Simulation summary

[DFT-r2SCAN] LaBi2O4Te (space group P4/mmm): mean interband ε2 from 800 to 2500 nm = 1.7
[DFT-r2SCAN] HfNbN (space group P3m1): permittivity at 633 nm (ε1) = 4.4, permittivity at 633 nm (ε2) = 23